Computed values

We ran r2SCAN meta-GGA on CaO13P3Sn3 (space group P21/m, #11) and found that its states at the Fermi level is 0.051 per eV per atom.

We ran r2SCAN meta-GGA on CuIrLa2 (space group P21/m, #11) and found that its states at the Fermi level is 0.74 per eV per atom.

We ran r2SCAN meta-GGA on B6NiSc2 (space group Pbam, #55) and found that its states at the Fermi level is 0.33 per eV per atom.

When BiGe3La2Rh4 (space group P-4m2, #115) is calculated with r2SCAN meta-GGA, the states at the Fermi level is 0.46 per eV per atom.

We ran r2SCAN meta-GGA on Al2Cu2Hf2NiPd (space group P-4m2, #115) and found that its states at the Fermi level is 0.37 per eV per atom.

We ran r2SCAN meta-GGA on Zn4Zr3 (space group I4/mmm, #139) and found that its states at the Fermi level is 0.56 per eV per atom.

We ran r2SCAN meta-GGA on FeHC5O4 (space group C2/m, #12) and found that its states at the Fermi level is 0.049 per eV per atom.

We ran r2SCAN meta-GGA on ZrVAs (space group P21/m) and found that its states at the Fermi level is 0.23 per eV per atom.